Computed values

| compound | symmetry | system | functional | remark | result |
|---|---|---|---|---|---|
| Ti2AlC MAX phase | P63/mmc | +2% biaxial strain in the (0001) plane, other dimensions held | vdW-DF | - | density of states within about 0.2 eV of the Fermi level 0.339 states/eV per atom |
| ZrNb₂C₃ | P-3m1, #164 | in the unit cell of Hf₂ZrC₃ | rev-vdW-DF2 | - | density of states within about 0.2 eV of the Fermi level 0.330 states/eV per atom |
| CaF2-type cobalt disilicide | - | +1.5% strain along [001], no Poisson relaxation | PBE+rVV10L | - | density of states within about 0.2 eV of the Fermi level 0.356 states/eV per atom; mean Fermi velocity 7.276 10⁵ m/s; energy relative to the unstrained cell 2.029 meV/atom; uniaxial stress, positive in tension 3.454 GPa |
| MnP-type NiSi | Pnma | - | DFT (PBEsol) | - | density of states within about 0.2 eV of the Fermi level 0.258 states/eV per atom |
| SnCd₂SSe₂ | I4mm, #107 | - | DFT (PBE) | doubtful | density of states within about 0.2 eV of the Fermi level 0.146 states/eV per atom |
| NaZnGe | P4/nmm | - | DFT (PBEsol) | doubtful | density of states within about 0.2 eV of the Fermi level 0.282 states/eV per atom |
| WTaSi₄ | P4/mmm, #123 | - | DFT (PBE) | - | density of states within about 0.2 eV of the Fermi level 0.211 states/eV per atom |
| Zn₂SrGe₂ | I4/mmm, #139 | in the unit cell of SrNi₂Ge₂ | DFT (PBEsol) | - | density of states within about 0.2 eV of the Fermi level 0.263 states/eV per atom |